{"formula": "C adatoms on the Si-terminated (011) surface of IrSi (axes b < a < c)", "case": "in-plane cell area 1.57 nm²", "xc": "RPBE//rev-vdW-DF2", "remark": "not checked against measurements", "mean formation energy per adsorbate at 0.6 per nm², against CH4(g) and H2(g) [eV]": 3.12, "mean formation energy per adsorbate at 2.5 per nm², against CH4(g) and H2(g) [eV]": 3.02}
{"formula": "*PH2 → *PH + *H on Mo3Si(110) (Si-terminated)", "xc": "optB88-vdW//rev-vdW-DF2", "remark": "the same calculation in rev-vdW-DF2 missed its lab check", "E_a from the adsorbed reactant [eV]": 0.30}
{"formula": "polar orthorhombic (Pca21) ZrO2 with Y on 6.25% of the cation sites and compensating vacancies on 1.56% of the O sites", "case": "(001) film at -2% biaxial strain, one quasi-random Zr30Y2O63 cell, uniform polarization reversal through the tetragonal structure", "xc": "r2SCAN", "remark": "not checked against measurements", "ferroelectric switching barrier [meV per formula unit]": 32.1, "energy difference between the reversed and initial states at fixed dopant positions [meV per formula unit]": 16.3, "P_s = ΔP/2 along the c axis [μC/cm2]": 52.3}
{"formula": "clean Cu(111) surface", "case": "C atom (bonded to O and W; one of 4 alike) of intact adsorbed W(CO)6, at a coverage of 1.14/nm²", "xc": "r2SCAN ΔSCF on r2SCAN+rVV10 geometries", "remark": "its lab check passed, but had no case like this; at best metastable, as a reacted form is lower", "C 1s core-level binding energy (CLBE, Fermi-level reference, aligned to one measured peak) [eV]": 286.31}